Calculated properties

crystal & symmetry & method & result \\
\hline
Sr$_{14}$CaMg intermetallic & P4/mmm & OFR2 & electronic density of states near the Fermi level (within about 0.4 eV) 1.288 states/eV per atom \\
CuIn2S2Se2 & C2 & DFT-PBEsol & electronic density of states near the Fermi level (within about 0.4 eV) 0.605 states/eV per atom \\
Mo3Co5 & Cmmm & DFT-r2SCAN & electronic density of states near the Fermi level (within about 0.4 eV) 0.967 states/eV per atom; G$_{Hill}$ 123.2 GPa; VRH-averaged elastic modulus E 322.2 GPa; Poisson's ratio (Voigt–Reuss–Hill average) 0.307; polycrystalline longitudinal sound velocity 6.633 km/s; speed of sound (shear waves, polycrystal) 3.497 km/s \\
Ba3NiRu2Ir3Sb4As2 & C2 & DFT-PBEsol & electronic density of states near the Fermi level (within about 0.4 eV) 0.601 states/eV per atom; mixing enthalpy with respect to F222 Ba$_{3}$NiRu$_{2}$Ir$_{3}$As$_{6}$ and F222 Ba$_{3}$NiRu$_{2}$Ir$_{3}$Sb$_{6}$ 9.703 meV/atom \\